Computed values

At the r2SCAN level, Bi2S3 (R-3c) (under uniaxial strain of +1.6% in the [0001] direction, other dimensions fixed) (remark: without LO-TO splitting) shows a highest Γ-point phonon frequency of 282 cm-1. At the PET-OMat-S (machine-learned potential) level, Ba2FeLi (R3m) (remark: not the ground state; without LO-TO splitting) shows a highest Γ-point phonon frequency of 311 cm-1. At the LDA level, CdI2-type VI2 (P-3m1) (remark: without LO-TO splitting) shows a highest Γ-point phonon frequency of 206 cm-1. According to MACE-MPA-0 (machine-learned potential), CaYPd4Ga2 (P-6m2) (remark: without LO-TO splitting) has a highest Γ-point phonon frequency of 182 cm-1. According to PET-OMat-S (machine-learned potential), V3Zn6Al2Ga (C2/m) (remark: without LO-TO splitting) has a highest Γ-point phonon frequency of 322 cm-1. At the PBEsol level, Ti3O (Cmcm) (remark: without LO-TO splitting) shows a highest Γ-point phonon frequency of 501 cm-1. At the PBEsol level, Mg2Zn3S2Se3 (R3m) (remark: without LO-TO splitting) shows a highest Γ-point phonon frequency of 374 cm-1. According to PBEsol, Be3ZnSeTe3 (Pm) (+2% (100) biaxial strain, out-of-plane dimension fixed) (remark: without LO-TO splitting) has a highest Γ-point phonon frequency of 501 cm-1. At the SevenNet-l3i5+D3(BJ) (machine-learned potential) level, Al2NP (Pmc2_1) (remark: without LO-TO splitting) shows a highest Γ-point phonon frequency of 606 cm-1. According to HSE06, Pb3ZnS2Se2 (R3m) (on the lattice of Pb3CdS2Se2) (remark: without LO-TO splitting) has a highest Γ-point phonon frequency of 235 cm-1. According to r2SCAN+D3(BJ), HfZrSnS6 (R3) (at p = 2 GPa) (remark: without LO-TO splitting) has a highest Γ-point phonon frequency of 343 cm-1. At the PET-OMAD-S (machine-learned potential) level, CsKPdH2 (I4mm) (remark: without LO-TO splitting) shows a highest Γ-point phonon frequency of 1672 cm-1. According to PBEsol, ZrNbSb (I4/mmm) (biaxial ε_∥ = -1%, (100) plane) (remark: without LO-TO splitting) has a highest Γ-point phonon frequency of 247 cm-1. According to r2SCAN+D3(BJ)-ATM, Ca2ThS4 (Cmmm) (-3% [001] uniaxial strain) (remark: without LO-TO splitting) has a highest Γ-point phonon frequency of 292 cm-1. At the PBEsol level, fluorite-type PtSn2 (Fm-3m) (biaxial ε_∥ = +1%, (111) plane) (remark: without LO-TO splitting) shows a highest Γ-point phonon frequency of 144 cm-1. At the PBEsol level, LaBiAl2O6 (R3) (biaxial ε_∥ = +3%, (0001) plane) (remark: without LO-TO splitting) shows a highest Γ-point phonon frequency of 680 cm-1.